First-principles data

MgTi₃N₄ [Cmmm] by r²SCAN -> elongation ratio of the Wulff shape 1, equilibrium crystal shape (ECS) flatness 1.02, area-weighted mean surface energy from the Wulff construction 1.39 J/m², E_f of a 5 nm nanoparticle -1.646 eV/atom, Wulff shape sphericity Ψ 0.81
SbTe [P3̄m1] by rev-vdW-DF2 -> elongation ratio of the Wulff shape 1, equilibrium crystal shape (ECS) flatness 2.19, percentage of total facet area from the dominant form in the equilibrium morphology 46 %, area-weighted mean surface energy from the Wulff construction 0.32 J/m², E_f of a 5 nm nanoparticle -0.001 eV/atom, Wulff shape sphericity Ψ 0.82
Cs₂K₂Mg₃F₁₀ [I4/mmm] by r²SCAN+rVV10 -> elongation ratio of the Wulff shape 1, equilibrium crystal shape (ECS) flatness 1.54, percentage of total facet area from the dominant form in the equilibrium morphology 45 %, area-weighted mean surface energy from the Wulff construction 0.44 J/m², E_f of a 5 nm nanoparticle -3.422 eV/atom, Wulff shape sphericity Ψ 0.82
Y₂₃Ir₂₀ [R3̄m] by r²SCAN -> elongation ratio of the Wulff shape 1, equilibrium crystal shape (ECS) flatness 1.41, percentage of total facet area from the dominant form in the equilibrium morphology 38 %, area-weighted mean surface energy from the Wulff construction 1.32 J/m², E_f of a 5 nm nanoparticle -0.636 eV/atom, Wulff shape sphericity Ψ 0.89